Calculated properties

Q: What does r²SCAN give for Zn2Si2SbAs3 (C2)?
A: The volume is 23 Å³/atom.

Task: estimate the r2SCAN+rVV10 result for CsAs₃O₈ (C2/c, monoclinic).
Answer: formation energy -1.5 eV/atom

Task: estimate the r²SCAN result for the (10-10) surface of Re3Co (P63/mmc).
Answer: work function 4.8 eV

Q: What does HSE06, as a correction to r2SCAN+rVV10 give for the (010) surface plane of wolframite-type NbScO₄?
A: The ionisation energy by HSE06 is 8.09 eV and the electron affinity by HSE06 is 2.96 eV.